First-principles data

Formula & Space group & Case & Method & Remark & Result \\
\hline
isolated slab with 8 metal-atom layers built from bulk non-polar Pbcn Hf0.5Zr0.5O2 in the (101) orientation & - & Miller indices referred to a 4.9 × 5.7 × 5.2 Å cell, alternating Hf and Zr planes, 3 H2O adsorbed per 41 Å² cell on each surface & r²SCAN+rVV10 & not checked against measurements & percent change in the distance between cation planes 1 and 2 with respect to the bulk (counting inward from each surface and averaging the two) 3.2 %; percent change in the distance between cation planes 2 and 3 with respect to the bulk (counting inward from each surface and averaging the two) -1.5 %; percent change in the distance between cation planes 3 and 4 with respect to the bulk (counting inward from each surface and averaging the two) 0.8 %; percent change in the distance between cation planes 4 and 5 with respect to the bulk (counting inward from each surface and averaging the two) -0.6 % \\
amorphous In-Zn-O with In:Zn = 1:5 & - & Zn atom (bonded to 5 O at 1.95 to 2.33 Å), quenched, defect-free, sample ID 6 & r²SCAN with semicore states & such values missed their lab check; a learned potential made the glass & ⁶⁷Zn quadrupolar coupling constant C_Q -15.8 MHz \\
gaseous CoI(CO) & - & name: carbonyliodocobalt & binary-encounter-Bethe (BEB) theory on Hartree-Fock orbitals with an ωB97M-V threshold & not checked against measurements; its ionization threshold is unsure & kiz (Maxwellian, Te = 2 eV) 7.8e-16 m³/s; kiz (Maxwellian, Te = 3 eV) 4.7e-15 m³/s; kiz (Maxwellian, Te = 5 eV) 2.3e-14 m³/s; kiz (Maxwellian, Te = 10 eV) 9.5e-14 m³/s \\
amorphous Al2O3 on amorphous InGaZn4O7 & - & Zn atom (bonded to 3 O at 1.86 to 1.93 Å; 2.6 Å from the defect's centre; 1.1 Å into the amorphous InGaZn4O7 from the interface) at an O vacancy (charge +2; 2.2 Å into the amorphous InGaZn4O7 from the interface) in a stack & PBEsol ΔSCF on HSE06 geometries & atoms' shifts narrowly missed their lab check; one small model of the interface & Zn 2p CLS vs. the same atom with the defect absent 1.19 eV; contribution of initial-state effects to the zinc 2p XPS shift compared with the same atom without the defect 1.34 eV; final-state contribution to the Zn 2p core-level shift relative to the same atom without the defect -0.15 eV \\
Si3Ge (P-4m2) with a substitutional Sb concentration of 1.9×10²⁰/cm³ (0.521% of Si lattice sites) & - & ordered alloy, neutral dopants (periodic supercell), site neighbored by 2 Si and 2 Ge, pristine r2SCAN lattice, site symmetry mm2, spin-orbit coupling excluded & LAK on r²SCAN geometries & the same calculation in HSE06 missed its lab check; another form is close in energy, and other methods may prefer it & m*e,opt of the undoped host in the RBA at matched carrier density 0.443 mₑ; unscreened plasma frequency ħω_p (rigid-band model of the undoped host, same electron density) 0.766 eV \\
amorphous multicomponent oxide with In, Ga and Zn cations in a mole ratio of 1:1:2 & - & O atom (bonded to 1 Ga and 3 Zn; 2.54 Å from the defect) at an O vacancy with one H 3.4 Å away (charge -1; as H on metal; the missing O was bonded to 1 Ga and 3 Zn; the metals nearest to the vacant site are Zn at 1.5 Å, Ga at 1.6 Å, Zn at 2.8 Å, Zn at 3.3 Å and Zn at 3.4 Å) & HSE06 on r²SCAN geometries & such values missed their lab check; a learned potential made the glass; metals trap two of the electrons, and in HSE06 such forms are almost never as stable as charge +1 & ¹⁷O quadrupole coupling C_Q (eQV_zz/h) 2.24 MHz \\
Rh_i in amorphous Zr2Al2O7 & - & q = 0 e, averaged over the simulation cells & PBEsol on r²SCAN geometries & not checked against measurements; a learned potential made the glass & migration energy barrier to a distance of 10 Å, referenced to the lowest site 1.56 eV \\
amorphous In-Zn-O with In:Zn = 2:1 & - & Zn atom (neighbours O at 1.90, 1.90 and 1.96 Å; nearest metal Zn at 2.95 Å; 2.38 Å from the defect) at an O vacancy (charge +2; the missing O was bonded to 2 In and 1 Zn; nearest metals In at 2.1 Å, Zn at 2.4 Å, In at 3.0 Å, Zn at 3.0 Å and In at 3.2 Å) & r2SCAN meta-GGA & such values missed their lab check; a learned potential made the glass; includes a lasting rearrangement of the glass & ⁶⁷Zn quadrupolar coupling constant C_Q 47.4 MHz; EFG asymmetry parameter η 0.52 \\
interstitial hydrogen near the GeO2/Ge(001) heterointerface & - & 5.0 Å into the amorphous GeO2 from interface 1, bonded to 1 O at charge +1, bonded to 1 O at charge -1, Fermi level at the VBM of Ge, against H2 molecules & r2SCAN meta-GGA & one site in one model; includes a wider rearrangement of the stack; the H stays a proton, with its electrons on the stack's own atoms; not converged with the cell's size; not checked against measurements & defect formation energy in charge state -1 0.57 eV \\
fourth transition state in the aqueous cleavage of the Ge-N bond of GeF3-NHGe(OH)3 (a cluster model of the oxidised surface of a nitride of Ge) by H2O2 (keeping its O-O bond) & - & 3 further explicit waters, etchant at 1 mol/L, associative path; at this point: Ge-O forms and H transfer & ωB97M-V/SMD//B3LYP-D4 & - & Wiberg bond index (WBI) for the Ge-N bond to the departing group 0.57; IAO charge on the central Ge atom 1.84 e; leaving-nitrogen IAO charge -0.87 e; Ge-O Wiberg bond order (forming bond) 0.04 \\
the reaction Mo(C6H6)2* → Mo(C6H6)* + C6H6* on Mo/Si-terminated tetragonal MoSi2(110) & - & - & RPBE//rev-vdW-DF2 & this method puts whole depositions too far uphill & ΔE_rxn (species adsorbed separately) -1.50 eV \\
bixbyite diindium trioxide & Ia-3, no. 206 & ruthenium on the indium site, 6-coordinate In site, mean In–O bond length 2.18 Å, spin-only moments 3 μB (charge +2) and 2 μB (charge +1) & HISS & this method missed its lab check & (+/2+) double donor level above the valence band 1.53 eV; (+/2+) double donor level below the conduction band 2.02 eV \\